Calculated properties

With r2SCAN, we obtain for N on As's site next to Si on Ga's site in zinc-blende GaAs [F-43m] (charge -1) an average Bader charge of 2 As atoms 2.7 Å from the defect center of -0.67 e, an average Bader charge of 2 Ga atoms 2.9 Å from the defect center of 0.92 e, a Bader charge of one As atom 2.9 Å from the defect center of -0.58 e, a Bader charge of one Ga atom 3.0 Å from the defect center of 0.55 e, an average Bader charge of 2 Ga atoms 4.1 Å from the defect center of 0.64 e and an average Bader charge of 2 Ga atoms 4.2 Å from the defect center of 0.65 e.